Computed values

r2SCAN predicts that MgZrInGa intermetallic (space group Pmmm, #47) has an absorption cross section per unit volume of a small sphere in water from 400 to 700 nm of 12 μm²/μm³ and an absorption cross section per unit volume of a small sphere in water from 700 to 1350 nm of 5.9 μm²/μm³.
r2SCAN predicts that CaRh3Si2 (space group P6/mmm) has an absorption cross section per unit volume of a small sphere in water from 400 to 700 nm of 23 μm²/μm³ and an absorption cross section per unit volume of a small sphere in water from 700 to 1350 nm of 3.6 μm²/μm³.
r2SCAN gives Nb₁₂Ga₃Ge (niobium gallium germanide) (space group Pmmm, #47) an absorption cross section per unit volume of a small sphere in water from 400 to 700 nm of 11 μm²/μm³ and an absorption cross section per unit volume of a small sphere in water from 700 to 1350 nm of 4.6 μm²/μm³.
r2SCAN predicts that SrCu₃S₃ (strontium copper sulfide) (space group R-3, #148) has an absorption cross section per unit volume of a small sphere in water from 400 to 700 nm of 2.8 μm²/μm³ and an absorption cross section per unit volume of a small sphere in water from 700 to 1350 nm of 16 μm²/μm³.